{"compound": "clean (0001)-oriented α-Al2O3 surface", "system": "C atom (bonded to 3 H and N; C-N 1.45 Å) of intact adsorbed ZrCp(NMe2)3, coverage 0.73 per nm²", "method": "r2SCAN on r2SCAN+rVV10 geometries", "remark": "partly dissociated, with a bond stretched by over 18%; at best metastable, as a reacted form is lower", "Bader charge of C (ground state) [e]": 0.33, "Bader charge of C (with the core hole, counting its charge) [e]": -0.76, "adsorbate's gain of Bader electrons with the core hole (which overstates the charge transfer)": 0.16}
{"compound": "β-Si3N4", "space_group": "P63/m", "system": "Mg on Si's site, charge -1, spin 1/2, about Cs symmetry, nucleus: N with 3 Si at 1.72 to 1.74 Å, 2.76 Å from the atom with the most spin, mean of 2 alike", "method": "r2SCAN on HSE06 geometries", "remark": "in a test radical the isotropic part was over 25% off the all-electron value", "isotropic ¹⁴N hyperfine coupling a [MHz]": 1.00, "axial ¹⁴N hyperfine coupling b (A∥ = a + 2b) [MHz]": 1.40}
{"compound": "surface reaction Mo(NH)F6(ads) → MoF6(ads) + NH(ads) on Mo/N-terminated β-Mo2N(001)", "method": "optB88-vdW//rev-vdW-DF2", "remark": "the same calculation in rev-vdW-DF2 missed its lab check", "activation barrier from the adsorbed reactant [eV]": 0.47}
{"compound": "a-HfO2 with an OH site density of 6.7 sites/nm²", "system": "SiH4 adsorbed, 1.19 nm² cell", "method": "HSE06-D3(BJ)//r2SCAN+rVV10", "remark": "not checked against measurements; one patch of a glass that a learned potential made", "molecular adsorption energy (negative if bound) [eV]": -0.51}
{"compound": "elementary step SiCl3F* → SiCl3* + F* on the Ni-terminated (100) surface of δ-Ni2Si (axes b < a < c)", "method": "r2SCAN+rVV10//rev-vdW-DF2", "remark": "the same calculation in rev-vdW-DF2 missed its lab check; only an estimate, as no saddle converged", "activation barrier from the adsorbed reactant [eV]": 1.12, "energy of the transition state relative to the gas-phase reactant [eV]": 0.03}
{"compound": "Ag", "space_group": "Fm-3m", "system": "interstitial H, under 1 bar of H2, if no compound forms", "method": "RPBE on rescaled r2SCAN geometries", "log10 of the solubility in H atoms per host atom (100 °C)": -14.4, "log10 of the solubility in H atoms per host atom (400 °C)": -9.2, "log10 of the solubility in H atoms per host atom (800 °C)": -6.6}
{"compound": "Tl-doped SiGe (F-43m, 7.3×10²⁰ cm⁻³, 3.12% of Si sites substituted)", "system": "ordered alloy, periodic array of neutral dopants, at the undoped r2SCAN lattice, no spin-orbit coupling", "method": "LAK on r2SCAN geometries", "remark": "the same calculation in HSE06 missed its lab check", "optical effective mass (undoped host with as many holes in rigid bands) [m_e]": 0.334, "unscreened plasma energy (undoped host with as many holes in rigid bands) [eV]": 1.74}
{"compound": "clean (0001) facet of Ru", "system": "reaction Mo(C6H6)2 → C12H11Mo* + H* (by C-H scission), 1.01 nm² cell, gas at 10 Pa", "method": "transition-state theory on rev-vdW-DF2//r2SCAN+rVV10", "remark": "this method missed its lab check on sticking probabilities; crowded by its periodic images", "log10 of the reverse rate constant in s⁻¹ (250 °C)": 7.1}
{"compound": "clean (111) facet of Cu", "system": "reaction [C6H13S]* + Ru(EtCp)2 → EtCp* + [C6H13S]Ru(EtCp) (Ru(EtCp)2 = bis(ethylcyclopentadienyl)ruthenium) at a full inhibitor layer of hexanethiol (bound by HexSH → C6H13S* + ½ H2; 6.1 per nm²), less one molecule per cell,, 1.48 nm² cell, gas at 10 Pa", "method": "transition-state theory on r2SCAN+rVV10", "remark": "not checked against measurements; a lower path may exist; an inhibitor lifts off the surface, over an unknown barrier; from a constrained structure, not a true saddle; the final products' energy is unknown; with estimated vibrations", "log10 of the net rate per site in s⁻¹, ignoring competing reactions (150 °C)": -64.6, "log10 of the net rate per site in s⁻¹, ignoring competing reactions (250 °C)": -52.4, "log10 of the net rate per site in s⁻¹, ignoring competing reactions (350 °C)": -44.0}
{"compound": "SrTiO3", "space_group": "Pm-3m", "system": "cubic perovskite structure, in shear on (110) along [001], other stresses relaxed", "method": "DFT (r2SCAN)", "remark": "in r2SCAN the structure is unstable, or nearly so, even before it's strained", "true shear stress (at 42% shear strain) [GPa]": 40.2, "true shear stress (at 45.5% shear strain) [GPa]": 40.1, "true shear stress (at 49% shear strain) [GPa]": 39.4, "true shear stress (at 52.5% shear strain) [GPa]": 38.2}
{"compound": "the gas-phase ion-pair formation e⁻ + W(O)Me2 → W(O)Me⁺ + CH3⁻ + e⁻", "method": "ωB97M-V//ωB97X-D3(BJ)", "remark": "not checked against measurements; a ground state's spin is unsure", "thermochemical threshold energy at 0 K [eV]": 10.83}
{"compound": "gas-phase ion-pair formation e⁻ + InMe2(NMe2) → InMe(NMe2)⁺ + CH3⁻ + e⁻", "method": "ωB97M-V//ωB97X-D3(BJ)", "remark": "not checked against measurements", "thermochemical threshold energy at 0 K [eV]": 8.83}
{"compound": "C6H6 on Ir(211)", "method": "RPBE//rev-vdW-DF2", "remark": "the same calculation in rev-vdW-DF2 missed its lab check", "adsorption energy (negative if bound) [eV]": -1.11, "formation energy (against CH4(g) and H2(g)) [eV]": 5.89}
{"compound": "isolated neutral Br–Sb diatomic system", "system": "lowest electronic state found, classical scattering by the repulsive part of the potential, Sb striking Br at rest, by laboratory energy", "method": "scalar-relativistic r2SCAN", "remark": "not checked against measurements", "nuclear stopping cross section (at 252 eV) [eV Å²]": 617, "nuclear stopping cross section (at 757 eV) [eV Å²]": 1150, "nuclear stopping cross section (at 2524 eV) [eV Å²]": 2140, "nuclear stopping cross section (at 7571 eV) [eV Å²]": 3340}
{"compound": "gas-phase dissociative ionization e⁻ + Si(OMe)3(StBu) → Si(OMe)2(StBu)⁺ + OCH3 + 2 e⁻", "method": "B2GP-PLYP-D3(BJ)//ωB97X-D3(BJ)", "remark": "not checked against measurements", "thermochemical threshold energy at 0 K [eV]": 10.83}
{"compound": "InGaZnO4", "space_group": "P2/m", "system": "Zn vacancy (VZn), with its cations ordered, net spin 1 μB at charge -1 and 0 μB at charge -2", "method": "hybrid DFT (HSE06)", "remark": "one charge is never the lowest (negative U)", "mass-weighted displacement ΔQ between the charge states (-1/-2) [amu^½ Å]": 2.58, "largest displacement of an atom between the charge states (-1/-2) [Å]": 0.12}